non-crystalline SiO$_2$, one NO molecule, at the migration bottleneck of one glass model, inside a ring with 7 Si and 7 O members, centred 2.07 Å from the nearest atom before gas insertion, tightest contact 2.58 Å from guest N to host O by r2SCAN+rVV10 (remark: a learned potential made the glass; the search can miss sites where the gas takes an electron or reacts) => length of the hop over the barrier 4.7 Å, largest net move of an atom of the glass in the hop over the barrier 0.3 Å, barrier of that single hop from its shallower side (at coarser settings) 0.43 eV, barrier of that single hop from its deeper side (at coarser settings) 0.70 eV
Cu at the (21-31) twin boundary in hcp Ru, substituting for Ru, 3.21 solute atoms per nm² by r²SCAN => shortest Cu-Ru distance 2.40 Å, Bader charge of the Cu solute 0.03 e, expansion normal to the boundary, relative to the clean one -0.10 Å
SiH$_3$F adsorbed on the Mo(110) surface by r2SCAN+rVV10//rev-vdW-DF2 (remark: the same calculation in rev-vdW-DF2 missed its lab check on binding energies) => harmonic free energy of adsorption at 10 Pa (200 °C) -1.67 eV, harmonic free energy of adsorption at 10 Pa (300 °C) -1.42 eV, harmonic free energy of adsorption at 10 Pa (400 °C) -1.17 eV
pair of neutral Zr and Rh atoms in vacuum, lowest potential curve found, separated-atom asymptote set to zero by scalar-relativistic LDA (remark: not checked against measurements) => interaction energy (1.3 Å apart) 33.26 eV, interaction energy (1.4 Å apart) 16.43 eV, interaction energy (1.5 Å apart) 6.042 eV, interaction energy (1.6 Å apart) -0.254 eV, interaction energy (1.8 Å apart) -6.016 eV, interaction energy (2 Å apart) -7.403 eV
cubic copper (Fm$\bar{3}$m), W impurity on the (111) surface, stepped (557) surface, unreconstructed, close-packed {100}-faceted steps, 12.4 Å terraces, atomic W adsorbed at hcp terrace sites 7.6 Å apart parallel to the step by GGA-PBEsol (remark: not checked against measurements; on a coarse k-mesh) => energy above its best site as an adatom on the terrace 0.04 eV
CH$_3$NCH$_2$/NiAl(110) with mixed Al/Ni termination by r2SCAN+rVV10//rev-vdW-DF2 (remark: the same calculation in rev-vdW-DF2 missed its lab check on binding energies) => harmonic free energy of adsorption at 10 Pa (200 °C) 0.06 eV, harmonic free energy of adsorption at 10 Pa (300 °C) 0.34 eV, harmonic free energy of adsorption at 10 Pa (400 °C) 0.61 eV
Ru at an Pd site in a-Pd$_{80}$Si$_{20}$, arithmetic mean over sites by RPBE on r2SCAN geometries (remark: not checked against measurements; a learned potential made the glass) => substitution energy (against bulk Ru and bulk Pd) 1.18 eV
single-layer Ga$_2$S$_3$ with an α-In$_2$Se$_3$-type structure, in a form that is polar, but stacked as AbBaC, on its own relaxed lattice by r2SCAN+rVV10 (remark: not checked against measurements) => energy relative to the polar form 5.47 meV per 5-atom cell
AlMe2Cl adsorbed on a free monolayer of MoS2, with one top S in 16 missing, coverage 0.72 per nm², intact by RPA@PBEsol//r2SCAN+rVV10 (remark: not checked against measurements; counts from the monomer, though the vapour can be largely dimers) => adsorption energy (negative if bound) -0.54 eV
β-Si$_3$N$_4$(0001) with surface group densities of 6.0 nm⁻² for OH and 6.0 nm⁻² for NH, etch step (*N)2(*NH)Si(OH) + HCl(g) → (*N)2SiCl(OH)···*NH2 (HCl adding across the Si-N back bond (to *NH)), 1.50 nm² supercell by rev-vdW-DF2//r2SCAN+rVV10 (remark: not checked against measurements; the surface is metastable, as it has a lower form) => adsorption energy before reaction (negative if bound) -0.34 eV, reaction energy (from the separated reactants to the product, at the best site found) 1.09 eV
gaseous TiCl(OMe), name: chloro(methoxo)titanium by binary-encounter-Bethe (BEB) theory on Hartree-Fock orbitals with an ωB97M-V threshold (remark: not checked against measurements; Hartree-Fock's electronic state may differ from DFT's) => total electron-impact ionization cross section at 8 eV 0.0526 Å², total electron-impact ionization cross section at 10 eV 0.239 Å², total electron-impact ionization cross section at 12 eV 0.440 Å², total electron-impact ionization cross section at 15 eV 1.83 Å², total electron-impact ionization cross section at 20 eV 4.23 Å², total electron-impact ionization cross section at 30 eV 7.58 Å²
vacancy-compensated Sm-doped ZrO$_2$ in the antipolar Pbca structure, 6.25% Sm on cation sites, 1.56% V_O on O sites, fully relaxed Zr$_{30}$Sm$_2$O$_{63}$ supercell, one special quasi-random structure by r²SCAN (remark: not checked against measurements) => energy relative to the polar Pca21 phase -4.2 meV per formula unit
gas-phase electron–SnH$_3$Cl collision process yielding the SnH$_3$⁺ fragment ion, a neutral Cl atom and 2 free electrons by CCSD(T)//ωB97X-D3(BJ) (remark: not checked against measurements) => thermochemical threshold energy at 0 K 11.55 eV
MoOI$_3$* → MoI$_3$* + O* on the Si-terminated (10$\bar{1}$1) surface of hexagonal MoSi$_2$ by r2SCAN+rVV10//rev-vdW-DF2 (remark: the same calculation in rev-vdW-DF2 missed its lab check; the surface itself rearranges; the saddle has no imaginary mode on a rigid slab) => activation barrier from the adsorbed reactant 0.50 eV
amorphous Al2O3 with 7.2 OH per nm², reaction O-H* + Ru(dmbd)(CO)3 → O-Ru(CO)3(dmbd·H)* (Ru(dmbd)(CO)3 = tricarbonyl(2,3-dimethylbutadiene)ruthenium), 1.11 nm² cell, gas at 10 Pa by transition-state theory on HSE06-D3(BJ)//r2SCAN+rVV10 (remark: r2SCAN+rVV10 missed its lab check on sticking probabilities; a lower path may exist; one patch of a glass that a learned potential made; the product can fall back, so it assumes a further step that takes 1 s; the slab has a lower form; with estimated vibrations) => log10 of the net rate per site in s⁻¹, ignoring competing reactions (150 °C) -12.4, log10 of the net rate per site in s⁻¹, ignoring competing reactions (250 °C) -12.8, log10 of the net rate per site in s⁻¹, ignoring competing reactions (350 °C) -13.1, log10 of the net rate per site in s⁻¹, ignoring competing reactions (450 °C) -13.3
bare (0001)-oriented cobalt surface, N atom (in N2; bonded to N) of reacted N2O (split into N2 (on Co) and O (on Co)), at a coverage of 1.19/nm² by r2SCAN ΔSCF on r2SCAN+rVV10 geometries (remark: other products may be lower) => core-level N 1s binding energy (from the Fermi level, calibrated to one measured line) 398.91 eV